Computed values

Calculations on Hf₅NiSn₃ (P6₃/mcm, hexagonal) (r2SCAN structure) with r2SCAN with spin–orbit coupling + Boltzmann transport with a constant mean free path (remark: the same calculation in r2SCAN missed its lab check; so anisotropic that a polycrystal's value can lie far from the mean) yield a Hall carrier density at 295 K from the absolute value of the average Hall coefficient of 2.70 ×10²² cm⁻³ and a Hall mobility μH at 295 K per nanometer of mean free path of 1.25 cm² V⁻¹ s⁻¹.

Calculations on an M-phase (P21/c) Hf₀.₅Zr₀.₅O₂ (100) film with 3 layers of metal ions and vacuum on both sides (Hf and Zr in alternate planes, bare) with one-shot HSE06 on r2SCAN+rVV10 orbitals and geometries (remark: not checked against measurements; it may have no barrier to the lower form; only metastable; the k-mesh can miss a band edge) yield a bulk-referenced EA on the higher-vacuum-level side of the slab of 3.27 eV and an Eea relative to the bulk conduction-band edge (face with the lower vacuum energy) of 2.11 eV.

With r2SCAN ΔSCF on r2SCAN+rVV10 geometries, we obtain for a Si atom (bonded to O and 3 C) of intact adsorbed SiMe3(OH) on a-Al₂O₃ functionalized with OH at 7.2 groups/nm² (coverage 0.90 per nm²) (remark: its lab check passed, but had no case like this; one small patch, and a learned potential made the glass; the surface is metastable, as it has a lower form) a Si 2p3/2 BE (vs. E_vac of the adsorbate-free surface, one-point calibration to experiment) of 107.09 eV.

With r2SCAN+rVV10, we obtain for tetragonal (P42/nmc) ZrO2 with Gd on 6.25% of the cation sites, Si on 3.12% of the cation sites and compensating vacancies on 1.56% of the O sites (stress-free, one quasi-random Zr29Gd2SiO63 cell) an effective coordination number around Gd of 7.8, an average first-shell bond length of Gd of 2.349 Å, an effective coordination number around Zr of 6.6, an average first-shell bond length of Zr of 2.151 Å, an effective coordination number around Si of 4.0 and an average first-shell bond length of Si of 1.670 Å.

With detailed balance with unit sticking on optB88-vdW//rev-vdW-DF2, we obtain for SiH₃F on a tetragonal MoSi₂(110) surface terminated by both Mo and Si atoms (remark: the same calculation in rev-vdW-DF2 missed its lab check on binding energies) a lg(k_des/s⁻¹) at T = 200 °C of 3.4, a lg(k_des/s⁻¹) at T = 300 °C of 5.6 and a lg(k_des/s⁻¹) at T = 400 °C of 7.1.

With PBEsol ΔSCF on r2SCAN+rVV10 geometries, we obtain for a surface O atom (bonded to H and 2 Hf, and to Hf of the adsorbate; 0.5 Å below the adsorbate-free surface's top heavy atom) beside reacted HfBr4 (split into Br3Hf (on Hf and O) and Br (on Hf)) on hydroxylated monoclinic HfO₂(-111) surface (2.3 terminal OH/nm², 2.3 bridging OH/nm²) (coverage 0.76 per nm²) (remark: its lab check passed, but had no case like this; other products may be lower) an O 1s BE (vs. E_vac of the adsorbate-free surface, one-point calibration to experiment) of 537.47 eV and an O 1s chemical shift referenced to the substrate's own O 1s line of 2.12 eV.

Calculations on an O atom (bonded to Mo) of intact adsorbed MoO2Cl2 on Si(100)-(2×1) with the dangling bond of every dimer atom saturated by one F (coverage 0.85 per nm²) with r2SCAN ΔSCF on r2SCAN+rVV10 geometries (remark: its lab check passed, but had no case like this; a bond of the surface opens; less sure, as electrons probably drifted into a level that the hole pulls down) yield an O 1s BE (vs. E_vac of the adsorbate-free surface, one-point calibration to experiment) of 537.12 eV.

Calculations on a single Au atom adsorbed on Pt(111) with transition-state theory on RPBE with r2SCAN+rVV10's prefactor (remark: the same calculation in r2SCAN+rVV10 missed its lab check on barriers; only a scale, as the barrier is under 3 kT) yield a single-path hopping rate in the most favourable direction at 400 °C of 7.8e+10 s⁻¹.

With DFT (LDA), we obtain for Ce-doped m-HfO₂ (P21/c), 6.25 cat% Ce (clamped to the polar phase's (001) plane at -1% biaxial strain, in its own lowest orientation, one quasi-random Hf30Ce2O64 cell) (remark: not checked against measurements) a min(apc, bpc, cpc) of 4.956 Å, a median of the three pseudocubic lattice parameters of 5.148 Å and a longest pseudocubic lattice parameter of 5.277 Å.

Calculations on gaseous Rh(OMe)2 (name: dimethoxorhodium) with r2SCAN-D4//ωB97X-D3(BJ) (remark: not checked against measurements) yield a VIE of 8.24 eV, an IE_ad (rearranged cation structure) of 7.11 eV, a vertical electron affinity EA_v of 0.71 eV, an AEA with rearrangement upon electron attachment of 1.53 eV and a vertical photodetachment energy of the anion in its rearranged form of 2.00 eV.

With LAK on r2SCAN geometries, we obtain for an O atom (bonded to 2 Ga and 1 Zn; to 2 Ga and 2 Zn without the defect; 2.93 Å from the defect) at interstitial H (charge +1; as a hydroxyl; nearest metals Zn at 2.6 Å, Zn at 2.6 Å, In at 2.8 Å, In at 2.9 Å and Ga at 3.2 Å) in amorphous InGaZnO4 of low density (5.24 g/cm³) (remark: such values missed their lab check; a learned potential made the glass) a ¹⁷O quadrupole coupling C_Q (eQV_zz/h) of 5.36 MHz.

With DFT-PBEsol, we obtain for tetragonal (P42/nmc) HfO2 with Al on 6.25% of the cation sites and compensating vacancies on 1.56% of the O sites (clamped to the polar phase's (111) plane at -3% biaxial strain, in its own lowest orientation, one quasi-random Hf30Al2O63 cell) (remark: the same calculation in r2SCAN+rVV10 missed its lab check; the tetragonal cell is distorted, and is tetragonal only on average) an energy relative to the antipolar Pbca film of -37.1 meV per formula unit.

Calculations on the gas-phase dissociative ionization e⁻ + [AlMe2(OiPr)]2 → AlMe2(OiPr)⁺ + AlMe2(OiPr) + 2 e⁻ with ωB97M-V//ωB97X-D3(BJ) (remark: not checked against measurements) yield a thermodynamic threshold (T = 0 K) of 11.56 eV.

With rev-vdW-DF2//r2SCAN+rVV10, we obtain for InMe3 adsorbed on Ge(100)-(2×1), with one OH and one H on each dimer, and every OH on the same side of the row (coverage 0.78 per nm², intact) (remark: not checked against measurements; at best metastable, as a reacted form is lower in r2SCAN+rVV10) an adsorption energy E_ads (negative = exothermic) of -0.88 eV.

Calculations on gaseous NbO2Cl⁻ (doublet, anion of: chlorodioxoniobium) with ωB97X-D3(BJ) yield a Nb(center)–O(ligand) distance of 1.743 Å, a d(Nb–Cl) of 2.416 Å, a Cl–Nb–O valence angle of 119 degrees and an O–Nb–O angle of 112 degrees.

With ωB97X-D3(BJ), we obtain for the gas-phase reaction between Nb(CH₃)₃Cl₂ and atomic H yielding Nb(CH₃)₃Cl and HCl by abstraction a q_Nb (Hirshfeld, product 1) of 0.73 e, a H-Cl distance (new bond, second product) of 1.28 Å and a Mayer bond order of the new H-Cl bond in the second product of 0.99.

With ωB97M-V//ωB97X-D3(BJ), we obtain for the gas-phase dissociation WI3 → WI2 + I (remark: not checked against measurements) a 0 K bond dissociation energy of 2.94 eV.

Calculations on the gallium vacancy (V_Ga) in GaN (net spin 0 μB at charge +1 and 1 μB at charge 0, in a metastable form at charge 0) with DD-r2SCAN (remark: the spin is unsure; may be a broken-symmetry spin state; such values missed their lab check) yield a lattice relaxation energy in charge state +1, starting from the relaxed structure of charge state 0 of 0.65 eV, a Huang–Rhys S of the final charge state +1 after a vertical transition at the geometry of charge state 0 of 16, a ħΩ (charge +1, +1/0 configuration coordinate) of 34 meV, a lattice relaxation energy in charge state 0, starting from the relaxed structure of charge state +1 of 0.56 eV, a Huang–Rhys S of the final charge state 0 after a vertical transition at the geometry of charge state +1 of 14 and a ħΩ (charge 0, +1/0 configuration coordinate) of 33 meV.

Calculations on tricarbonyl(trimethylenemethane)ruthenium adsorbed on a full inhibitor layer of CF3COOH (bound by CF3COOH + NH2* → C2O2F3* + NH3; 3.4 per nm²) on a-Si₃N₄ with 4.3 NH₂/nm² and 4.3 NH/nm² (1.16 nm² cell, gas at 10 Pa) with transition-state theory on ωB97M-V//r2SCAN+rVV10 (remark: not checked against measurements; one patch of a glass that a learned potential made; the slab has a lower form; with estimated vibrations) yield a log10(θ) at adsorption-desorption equilibrium for the intact molecule, 250 °C, reactions ignored of -8.8.

With DFT (r2SCAN), we obtain for a Si dangling bond (backed by two Si and one O) near the interface of SiO2 on Si(001) (model 3) (0.8 Å into the Si from interface 2) (remark: one site in one model; the same calculation in HSE06 failed its lab check) a U_eff (q = 0) of 0.84 eV.

With HISS, we obtain for a substitutional fluorine atom (F_C) in cubic diamond (C) (net spin 2 μB at charge -1 and 1 μB at charge -2) (remark: such values missed their lab check) a classical (Franck-Condon) emission energy for radiative electron capture at charge -1 of 0.25 eV, an E_opt (vertical), electron photoionization to the conduction band from charge -2 of 0.56 eV, a vertical luminescence energy for valence-band hole capture, initial defect charge -2 of 5.46 eV and an E_opt (vertical), hole photoionization to the valence band from charge -1 of 5.77 eV.

Calculations on a germanium substitutional on molybdenum (Ge_Mo) in rhombohedral MoS₂ with DD-RSH-CAM yield a nearest-neighbour Ge–S distance, charge state 0 of 2.40 Å and an off-centre displacement of the Ge atom at charge 0 of 0.01 Å.

With LAK + a wind-force scattering model, we obtain for the jump of one host Zr atom into a neighboring Zr vacancy in ZrAl (Cmcm) (3.37 Å jump with fractional vector 1, 0, 0) (remark: the same calculation in r2SCAN missed its lab check; the calculated sign isn't robust; its sign is often wrong in transition metals) an electron-wind coefficient K = Z*_wind ρ for current along the jump (negative for a push along the electron flow) of -7 uOhm cm.

With PBE0-D3(BJ)//ωB97X-D3(BJ), we obtain for gaseous IrCp(PF3) (name: (cyclopentadienyl)(trifluorophosphine)iridium) (remark: not checked against measurements) a negative-ion vertical detachment energy of 2.09 eV.

With ωB97M-V//ωB97X-D3(BJ), we obtain for the gas-phase dissociation Hhfac⁺ → CF3C(OH)CC(O)CF3⁺ (rearranged) + H (parent molecule: hexafluoroacetylacetone (enol)) (remark: not checked against measurements) a reaction energy for dissociation at 0 K of 4.32 eV.

With ωB97M-V/SMD//B3LYP-D4, we obtain for the aqueous oxidation of the Ge-Si bond of Ge(GeH3)2(OH)-SiH3 (a cluster model of SiGe) by HO2⁻ (3 further explicit waters, etchant at 1 mol/L, multistep oxidation) (remark: this method missed its lab check) an Eel(reactant complex) − Eel(separated reactants) of -47.1 kJ mol⁻¹, an electronic energy ΔE of the first TS (formation of the silicon-oxygen bond) with the isolated reactants as zero of -37.4 kJ mol⁻¹, an electronic energy of the first intermediate relative to the separated reactants (with the bond whole) of -61.6 kJ/mol, an electronic energy of the second intermediate relative to the separated reactants (with the bond broken and nothing in its place) of -70.3 kJ/mol, an electronic energy of the third transition state relative to the separated reactants (Ge-O forms and O-O breaks) of -38.8 kJ/mol and an electronic energy of the post-reactive complex measured from the reactants at infinite separation of -510.6 kJ mol⁻¹.

Calculations on the recoil ejection of CuBr from the surface of (111) surface of copper, initially bare, with 1.5 bromine atoms added per square nanometer (kick along the outward normal to the group CuBr as a whole with ligands that it shared with its neighbours, which has 9 Cu-Cu and 2 Br-Cu bonds to the surface and whose Cu lies 2.02 Å below the highest atom, 0.66 nm² cell at 0 K, one trajectory after a recoil of 5.29 eV) with r2SCAN molecular dynamics yield a potential energy gain after 21.85 fs of 0.64 eV, a potential energy gain after 43.33 fs of 1.39 eV, a potential energy gain after 65.67 fs of 2.08 eV, a potential energy gain after 90.84 fs of 2.87 eV, a potential energy gain after 120.77 fs of 3.43 eV and a potential energy gain after 163.38 fs of 3.95 eV.

Calculations on the coincidence interface of tetragonal WSi2(110) with Si-terminated 3C-SiC(111) (matched at 4:9 surface cells, rotated by 0.2°, SiC strained by -1.7% and -2.5%) with DFT (r2SCAN) (remark: an idealized interface) yield a minimum interfacial Si-C distance of 3.12 Å, a shortest Si-Si distance across the interface of 2.34 Å, a minimum interfacial W-C distance of 3.35 Å and a minimum interfacial W-Si distance of 2.52 Å.

Calculations on a TiO₂/SiO₂ superlattice (rutile phase, (100) stacking) (2 and 2 cation planes in turn, stress-free, space group Pmn21, the ideal rutile cell's axes) with r2SCAN+rVV10 (remark: not checked against measurements; undoped rutile TiO2 comes out much too soft) yield an average polar displacement of Ti along a of 0.000 Å, an average polar displacement of Ti along b of 0.034 Å, a mean polar displacement Δ_Ti along c of 0.000 Å and an ionic dipole moment per unit volume from formal charges of 5.7 μC/cm².

Calculations on the first intermediate in the aqueous cleavage of the Si-O bond of Si(OH)3-OSi(OH)3 (a cluster model of SiO2) by HF with acetic acid (3 further explicit waters, etchant at 1 mol/L, its parts already together, associative path; at this point: adduct) with B3LYP-D4/C-PCM yield a length of the Si–O bond to the leaving group of 1.721 Å, an internuclear separation R(Si–F) of the new bond of 1.742 Å and an entering group–reaction centre–leaving group bond angle of 177 degrees.

Calculations on Rh (Fm-3m, cubic) (in tension along [100], other stresses relaxed) with RPBE yield a σ_true at 1% tensile strain of 2.86 GPa, a σ_true at 2.5% tensile strain of 6.99 GPa, a σ_true at 5% tensile strain of 13.3 GPa, a σ_true at 7.5% tensile strain of 18.8 GPa and a σ_true at 10% tensile strain of 23.3 GPa.

Calculations on the gas-phase reaction Lu(OEt)3 → Lu(OEt)2 + OEt with CCSD(T)//PBE0-D3(BJ) (remark: not checked against measurements) yield a ΔH_diss(298 K) of the bond of 447.8 kJ mol⁻¹.